Calculated properties

TaAl6 (I4/mmm), (101) surface, 8.4 Å film; HSE06 hybrid DFT; calculated bandgap energy 0.00 eV
Ge9C, (010) film, approximately 8 Å thick, with Si on the outermost Ge sites; MS-PBEl (remark: doubtful: so small a gap may close between the k-points); calculated bandgap energy 0.07 eV
Hf3Fe2In (P4/mmm), (110) surface, 12.9 Å film; HSE06 hybrid DFT; calculated bandgap energy 0.00 eV
(100)-oriented orthorhombic LuGaO3 surface, 8.3 Å thin film; HISS; calculated bandgap energy 4.85 eV
Ca2Pd2Ga (C2/c); HSE06 hybrid DFT; calculated bandgap energy 0.00 eV
ZnPSeS2 (C2/m), sheet, 2L; HISS+SOC; calculated bandgap energy 3.46 eV
ZrTaAlC (Imm2); HSE12s; calculated bandgap energy 0.00 eV
BaCaZn2Sn2 (Cm); BEEF-vdW; calculated bandgap energy 0.00 eV
(100)-oriented SrAg2GaS4 surface (I-42m), 13.5 Å thin film; HSE06 hybrid DFT; calculated bandgap energy 0.00 eV
CuInGeSe4 (C2); evGW@r²SCAN; calculated bandgap energy 1.71 eV [lab value: CuInGeSe4 (tetragonal): band gap 1.26 eV]
CaYPS (R3m); AM05; calculated bandgap energy 0.51 eV
(100)-oriented NbW2Mo4 surface (I4mm), 6.3 Å thin film; HSE06 hybrid DFT; calculated bandgap energy 0.00 eV